At the DFT-r2SCAN level, the (010) surface of RbF [Cmcm] shows a valence band maximum below the vacuum level of 5.66 eV. According to DFT-r2SCAN, Y3CuO5 [P31m] has a net magnetic moment μ of 0.00 μB per atom. According to r²SCAN+U, Mo<sub>2</sub>O<sub>3</sub> [R-3c, No. 167] has a B<sub>0</sub> of 183 GPa. At the the RPA on the volume (on r²SCAN's orbitals) level, MgLaSi<sub>2</sub> [Cmmm, No. 65] shows an equilibrium volume V<sub>0</sub> within the random phase approximation (RPA) of 21.30 Å³/atom.